Simulation summary

According to r2SCAN with the gap of HSE06, with independent particles, orthorhombic CaSrSi (space group Pnma) has a largest principal value of the long-wavelength refractive index n∞ of 3.51 and an effective single-oscillator energy of 2.6 eV.
At the r2SCAN with the gap of HSE06, with independent particles level, tetragonal BeZnTe2 (space group I-42d) shows a largest principal value of the long-wavelength refractive index n∞ of 2.68 and an effective single-oscillator energy of 5.5 eV.
At the r2SCAN with the gap of HSE06, with independent particles level, monoclinic TaGaSrO5 (space group C2/c) shows a largest principal value of the long-wavelength refractive index n∞ of 1.92 and an effective single-oscillator energy of 9.3 eV.
At the r2SCAN+rVV10 with the gap of HSE06, with independent particles level, wolframite-type magnesium tungstate shows a largest principal value of the long-wavelength refractive index n∞ of 2.15 and an effective single-oscillator energy of 8.5 eV.
At the r2SCAN+rVV10 with the gap of HSE06, with independent particles level, Cs2SiSe3 (space group C2/m) shows a largest principal value of the long-wavelength refractive index n∞ of 2.07 and an effective single-oscillator energy of 6.8 eV.
According to r2SCAN with the gap of HSE06, with independent particles, orthorhombic InMg2CuSe4 (space group Pmn2_1) (gap: HSE06) has a largest principal value of the long-wavelength refractive index n∞ of 2.40 and an effective single-oscillator energy of 4.9 eV.
According to r2SCAN with the gap of HSE06, with independent particles, AgSbS2 (space group Pnma) has a largest principal value of the long-wavelength refractive index n∞ of 3.25 and an effective single-oscillator energy of 4.1 eV.
According to r2SCAN with the gap of HSE06, with independent particles, HP-bismuth(III) oxide has a largest principal value of the long-wavelength refractive index n∞ of 2.45 and an effective single-oscillator energy of 6.2 eV.
According to r2SCAN with the gap of HSE06, with independent particles, orthorhombic Sr2Si (space group Pnma) has a largest principal value of the long-wavelength refractive index n∞ of 3.53 and an effective single-oscillator energy of 2.4 eV.
At the r2SCAN with the gap of HSE06, with independent particles level, monoclinic Ti2PbO6 (space group C2/m) shows a largest principal value of the long-wavelength refractive index n∞ of 2.46 and an effective single-oscillator energy of 5.9 eV.
At the r2SCAN with the gap of HSE06, with independent particles level, tetragonal Ti8SrBa7O24 (space group I4mm) shows a largest principal value of the long-wavelength refractive index n∞ of 2.23 and an effective single-oscillator energy of 7.4 eV.
At the r2SCAN with the gap of G₀W₀@r2SCAN, with independent particles level, LiLa2TaO6 (space group P21/c) (gap: G0W0) shows a largest principal value of the long-wavelength refractive index n∞ of 2.00 and an effective single-oscillator energy of 10.8 eV.
According to r2SCAN with the gap of HSE06, with independent particles, tetragonal Zn2CdMg2Te5 (space group I-4m2) has a largest principal value of the long-wavelength refractive index n∞ of 2.52 and an effective single-oscillator energy of 5.0 eV.
At the r2SCAN with the gap of HSE06, with independent particles level, TaNbO4 (space group I41) shows a largest principal value of the long-wavelength refractive index n∞ of 3.19 and an effective single-oscillator energy of 3.4 eV.
According to r2SCAN with the gap of HSE06, with independent particles, M'-yttrium tantalate (space group P2/c) has a largest principal value of the long-wavelength refractive index n∞ of 2.09 and an effective single-oscillator energy of 9.9 eV.
At the r2SCAN with the gap of HSE06, with independent particles level, cubic STO shows a largest principal value of the long-wavelength refractive index n∞ of 2.23 and an effective single-oscillator energy of 7.2 eV.